* SiC (space group F-43m, no. 216), Sn on Si's site at the C core of the Lomer edge dislocation, Burgers vector 1/2⟨110⟩, line along ⟨110⟩, glide plane (001), core structure: 5/7 ring, one defect per 12.3 Å of line: r²SCAN (remark: the crystal between the cell's cores is strongly sheared) nearest-neighbour distance of Sn in the bulk, charge state 0 2.09 Å, net charge on the tin atom from Löwdin population analysis, for the bulk defect with total charge 0 1.09 e, relaxation volume Ω$_{rel}$ in the bulk for charge state 0 9.6 Å3
* tin interstitial in amorphous La$_{2}$O$_{3}$, net charge +1, mean of per-cell minimum-energy sites: r²SCAN (remark: this method missed its lab check; a learned potential made the glass; charge or spin leaves the guest in some cells) distance from Sn to its nearest neighbor 2.07 Å
* an extra Sn atom in amorphous silicon oxycarbide with 9% C and no H, charge +2, mean over cells' lowest sites: r²SCAN (remark: this method missed its lab check; the glass is a bond-switching model) distance from Sn to its nearest neighbor 2.07 Å